DFT results

Compound  Symmetry  Functional  Result
BiIn2SbTe4  P2/m  r2SCAN+rVV10  46 component of the elastic stiffness tensor in Voigt notation 21.7 GPa
ordered Mg0.5Zn0.5Se  #31  r2SCAN+rVV10  11 component of the elastic stiffness tensor in Voigt notation 88.8 GPa; 12 component of the elastic stiffness tensor in Voigt notation 46.1 GPa; 13 component of the elastic stiffness tensor in Voigt notation 37.1 GPa; 22 component of the elastic stiffness tensor in Voigt notation 90.6 GPa; 23 component of the elastic stiffness tensor in Voigt notation 40.3 GPa; 33 component of the elastic stiffness tensor in Voigt notation 97.6 GPa
Mg7Si8O22F2  Pnnm  r²SCAN  44 component of the elastic stiffness tensor in Voigt notation 41.3 GPa; 55 component of the elastic stiffness tensor in Voigt notation 71.2 GPa; 66 component of the elastic stiffness tensor in Voigt notation 40.1 GPa
WNb5Ta6  #71  r²SCAN  44 component of the elastic stiffness tensor in Voigt notation 49.7 GPa; 55 component of the elastic stiffness tensor in Voigt notation 64.1 GPa; 66 component of the elastic stiffness tensor in Voigt notation 48.1 GPa
SnRhZnS4  #74  r²SCAN  44 component of the elastic stiffness tensor in Voigt notation 43.2 GPa; 55 component of the elastic stiffness tensor in Voigt notation 45.9 GPa; 66 component of the elastic stiffness tensor in Voigt notation 16.3 GPa
Pt8SrP2  #12  r²SCAN  44 component of the elastic stiffness tensor in Voigt notation 71.7 GPa; 55 component of the elastic stiffness tensor in Voigt notation 70.9 GPa; 66 component of the elastic stiffness tensor in Voigt notation 52.3 GPa; 15 component of the elastic stiffness tensor in Voigt notation 1.4 GPa; 25 component of the elastic stiffness tensor in Voigt notation -10.2 GPa; 35 component of the elastic stiffness tensor in Voigt notation 23.2 GPa
Ca2Zn3InGa4  P-4m2  r²SCAN  11 component of the elastic stiffness tensor in Voigt notation 112 GPa; 12 component of the elastic stiffness tensor in Voigt notation 25.9 GPa; 13 component of the elastic stiffness tensor in Voigt notation 43.7 GPa; 33 component of the elastic stiffness tensor in Voigt notation 123 GPa; 44 component of the elastic stiffness tensor in Voigt notation 39.3 GPa; 66 component of the elastic stiffness tensor in Voigt notation 34.4 GPa
RhRuNiV  #47  r²SCAN  44 component of the elastic stiffness tensor in Voigt notation 186 GPa; 55 component of the elastic stiffness tensor in Voigt notation 189 GPa; 66 component of the elastic stiffness tensor in Voigt notation 197 GPa
Sb2TeS2  C2/m  r2SCAN+rVV10  44 component of the elastic stiffness tensor in Voigt notation -0.4 GPa; 55 component of the elastic stiffness tensor in Voigt notation 5.0 GPa; 66 component of the elastic stiffness tensor in Voigt notation 12.3 GPa; 15 component of the elastic stiffness tensor in Voigt notation -0.1 GPa; 25 component of the elastic stiffness tensor in Voigt notation 0.7 GPa; 35 component of the elastic stiffness tensor in Voigt notation -1.2 GPa
LaMoO5  P21/c  r²SCAN  44 component of the elastic stiffness tensor in Voigt notation 8.7 GPa; 55 component of the elastic stiffness tensor in Voigt notation 30.6 GPa; 66 component of the elastic stiffness tensor in Voigt notation 21.2 GPa; 15 component of the elastic stiffness tensor in Voigt notation -12.0 GPa; 25 component of the elastic stiffness tensor in Voigt notation -14.9 GPa; 35 component of the elastic stiffness tensor in Voigt notation -27.8 GPa
MgAs4  #14  r²SCAN  44 component of the elastic stiffness tensor in Voigt notation 38.5 GPa; 55 component of the elastic stiffness tensor in Voigt notation 26.9 GPa; 66 component of the elastic stiffness tensor in Voigt notation 39.8 GPa; 15 component of the elastic stiffness tensor in Voigt notation -4.4 GPa; 25 component of the elastic stiffness tensor in Voigt notation 1.7 GPa; 35 component of the elastic stiffness tensor in Voigt notation -8.5 GPa
gallium tribromide (GaBr3)  #14  r2SCAN+rVV10  46 component of the elastic stiffness tensor in Voigt notation -0.4 GPa
K2C6O4Br2·2H2O  #14  r2SCAN+rVV10  44 component of the elastic stiffness tensor in Voigt notation 12.2 GPa; 55 component of the elastic stiffness tensor in Voigt notation 9.5 GPa; 66 component of the elastic stiffness tensor in Voigt notation 12.2 GPa; 15 component of the elastic stiffness tensor in Voigt notation -4.2 GPa; 25 component of the elastic stiffness tensor in Voigt notation -2.3 GPa; 35 component of the elastic stiffness tensor in Voigt notation -9.0 GPa
Ca2CrWO6  P-1  r2SCAN+U  11 component of the elastic stiffness tensor in Voigt notation 247 GPa; 12 component of the elastic stiffness tensor in Voigt notation 166 GPa; 13 component of the elastic stiffness tensor in Voigt notation 122 GPa; 22 component of the elastic stiffness tensor in Voigt notation 275 GPa; 23 component of the elastic stiffness tensor in Voigt notation 123 GPa; 33 component of the elastic stiffness tensor in Voigt notation 340 GPa
Sr3Ag3Zn8  Immm  r²SCAN  11 component of the elastic stiffness tensor in Voigt notation 90.9 GPa; 12 component of the elastic stiffness tensor in Voigt notation 41.9 GPa; 13 component of the elastic stiffness tensor in Voigt notation 42.8 GPa; 22 component of the elastic stiffness tensor in Voigt notation 68.1 GPa; 23 component of the elastic stiffness tensor in Voigt notation 45.3 GPa; 33 component of the elastic stiffness tensor in Voigt notation 84.4 GPa
Y5Pb3  P63/mcm  r²SCAN  11 component of the elastic stiffness tensor in Voigt notation 136 GPa; 12 component of the elastic stiffness tensor in Voigt notation 42.8 GPa; 13 component of the elastic stiffness tensor in Voigt notation 27.4 GPa; 33 component of the elastic stiffness tensor in Voigt notation 103 GPa; 44 component of the elastic stiffness tensor in Voigt notation 40.9 GPa